First-principles data

formula	space group	case	method	remark	result
TiPtTe4 (titanium platinum telluride)	P-3m1	substitutional arsenic on the tellurium site (next to 3 Ti), on 1 of 16 sublattice sites	rVV10	-	energy of substitution 0.47 eV
intermetallic Ba3Au2In7	R-3m	substitutional gallium on the gold site, 25% Ga doping	rVV10	-	average DOS within approximately ±0.4 eV of the Fermi level 0.483 states/eV per atom
orthorhombic perovskite YScO3	-	substitutional rhenium on the scandium site, on 1 of 8 sublattice sites	r2SCAN+rVV10	-	net μ_spin per cell 2 Bohr magnetons; largest single-site spin moment (m_max) 1.190 Bohr magnetons
NbW3Se7Te	P3m1	neutral tungsten vacancy (site 2 of 3), periodic cell with 48 atoms	mBEEF	-	average DOS within approximately ±0.4 eV of the Fermi level 0.314 states/eV per atom
intermetallic HfZr2Co3	P-3m1	-	HISS	-	average DOS within approximately ±0.4 eV of the Fermi level 0.303 states/eV per atom; near-EF spin polarization 51.59 %
intermetallic CoPdNi3	Cm	(010) slab, thickness t = 6.4 Å	DFT-HSE06	doubtful: the cells may be in different spin or electronic states, so their differences needn't come from the stated change	average DOS within approximately ±0.2 eV of the Fermi level 0.265 states/eV per atom; near-EF spin polarization -6.75 %; largest single-site spin moment (m_max) 2.436 Bohr magnetons
SrCaW2O8 (strontium calcium tungsten oxide)	P2	-	DFT-PBEsol	-	effective mass of electrons 2.35 mₑ
intermetallic CrZn4	I4/m	-	MACE-MPA-0 (machine-learned potential)	-	bulk elastic modulus 76 GPa
LaTa6Sn6	P6/mmm	neutral La interstitial, 26-atom cell	rev-vdW-DF2	-	average DOS within approximately ±0.4 eV of the Fermi level 0.453 states/eV per atom
Sn3Ge2Si	Pmm2	substitutional aluminum on the silicon site (site 1 of 2), on 1 of 4 sublattice sites	DFT (LDA)	doubtful: it includes the strain energy of another functional's geometry	energy of substitution -0.13 eV
intermetallic BaZnSn2	Cmcm	(001) slab, thickness t = 9.5 Å	DFT-r2SCAN	-	average DOS within approximately ±0.2 eV of the Fermi level 0.434 states/eV per atom
intermetallic Co4PtNi4	I4/mmm	(110) slab, thickness t = 21.2 Å	r2SCAN+rVV10	-	largest single-site spin moment (m_max) 2.164 Bohr magnetons
FrNa2P	Pmmn	(100) surface, 7.4 Å film	DFT-r2SCAN	-	specific surface energy 0.43 J/m²
intermetallic Zr5Ru4Cu	P4/mmm	(101) slab, thickness t = 12.6 Å	DFT-r2SCAN	-	specific surface energy 2.55 J/m²
HfZr2Ti4N7 (hafnium zirconium titanium nitride)	R3m	-	DFT-r2SCAN	-	formation energy from the elements -1.90 eV/atom
K2CdAsH	P21/m	neutral Cd interstitial, 30-atom cell, from the pure elements	DFT-PBEsol	doubtful: it relaxed to a cell whose proportions differ from the given one's by over 8%	formation energy E_f 1.69 eV
intermetallic MgPtSn	P-62m	(10-10) slab, thickness t = 4.3 Å	DFT-r2SCAN	doubtful	average DOS within approximately ±0.2 eV of the Fermi level 0.340 states/eV per atom
Pb2SnSTe2	P-3m1	P substituting for S, 1 in 4	DFT (LDA)	doubtful	energy of substitution 1.42 eV
intermetallic Ag8Sn3	C2/m	(100) slab, thickness t = 4.5 Å	DFT-r2SCAN	-	average DOS within approximately ±0.2 eV of the Fermi level 0.393 states/eV per atom
Hf2AlN (hafnium aluminum nitride)	R-3m	neutral aluminum self-interstitial, relative to the pure elements, supercell of 28 atoms	DFT-PBEsol	-	formation energy E_f 2.29 eV
Ga5P2Sb3	Imm2	(100) slab, thickness t = 4.1 Å	DFT-PBEsol	-	EA 3.81 eV
Mg3CdPt6Si2	R3m	-	SevenNet-0 (machine-learned potential)	-	transverse acoustic velocity vT in polycrystalline form 1.522 km/s; θD^el 201.7 K
Nb2Pd9Sb (niobium palladium antimonide)	P4/mmm	neutral palladium vacancy (site 2 of 4), relative to the pure elements, supercell of 24 atoms	PET-MAD-S 1.6 (machine-learned potential)	-	formation energy E_f 2.18 eV
TiTe (titanium telluride)	Pnma	(100) slab, thickness t = 10.1 Å	HISS+SOC	doubtful: it includes the strain energy of another functional's geometry	specific surface energy 1.47 J/m²